Computed values

r2SCAN run on InGa2Al2As5 in I-4m2, #119, +1.5% uniaxial strain along [110] finished: calculated band gap = 1.03 eV
HSE06 run on La2GaCoO6 in R-3, #148, on the lattice of La2InGaO6 (remark: without LO-TO splitting) finished: highest zone-center phonon frequency = 611 cm⁻¹